Calculations on IrH(PF3)3 + Si2H6 → IrH(SiH3)2(PF3)3 (gas phase, oxidative addition) with r²SCAN-D4//ωB97X-D3(BJ) (remark: the same calculation in ωB97M-V missed its lab check on transition metals' reaction enthalpies) yield a reaction enthalpy at 298 K of -186.6 kJ/mol.

With HISS + one-dimensional multiphonon theory with HSE06 coupling, we obtain for the point defect Si_La in hexagonal La2O3 (N↑ − N↓ equivalent to 1 μB at q = 0 and 0 μB at q = -1, higher-lying local minimum at q = 0) (remark: one charge is never the lowest (negative U); depends on where the coupling is taken; such values missed their lab check badly, and real capture can be far faster) a direct multiphonon capture cross-section at 300 K (electron capture at charge 0) of 6.3e-16 cm².

Calculations on the reaction O-SiHMe2* + O3 → O-SiHMe(OOOMe)* (oxidant's insertion; following O-H* + SiH2Me2 → O-SiHMe2* + H2; the grafted Si is bonded to one O of the surface) on hydroxylated (101) surface of α-cristobalite SiO2, 4.9 OH nm⁻², all single silanols (A = 1.63 nm² per surface cell) with rev-vdW-DF2//r²SCAN+rVV10 (remark: not checked against measurements) yield an adsorption energy before reaction (negative if bound) of -0.30 eV and a reaction energy (from the separated reactants to the product, at the best site found) of -2.89 eV.

With DD-PBE0 on HSE06 geometries, we obtain for P on Si's site next to a vacancy of O in HfSiO4 (I41/amd) (charge 0, spin 1/2, about Cs symmetry, nucleus: Hf with 7 O at 2.11 to 2.26 Å, with the most spin) (remark: hardly checked against measurements for such a metal; this charge is never the stable one; the orbital term is left out, and may be large; the isotropic part lacks core polarization) an isotropic ¹⁷⁷Hf hyperfine coupling a of 90.3 MHz and an axial ¹⁷⁷Hf hyperfine coupling b (A∥ = a + 2b) of 11.0 MHz.